First-principles data

Crystal	System	Theory	Remark	E_coads (both molecules before reaction, negative when bound) [eV]	Energy of the separated products relative to the separated reactants [eV]	Reaction energy ΔE at the most favourable site found (isolated reactants to isolated products) [eV]	E(adsorbed products) − E(separated reactants) [eV]
NH2/H-terminated Si(100)-(2×1) (one of each per dimer, all NH2 on one side of the row)	etch step (*Si)2(*SiH)Si(NH2) + HF(g) + HF(g) → (*Si)(*SiH)SiF(NH2) + *SiH + HF(g) (HF breaking the Si-Si back bond, with a second HF as the proton's relay), A_cell = 1.18 nm²	HSE06-D3(BJ)//r2SCAN+rVV10	not checked against measurements	-1.55	-0.55	-0.71	-0.92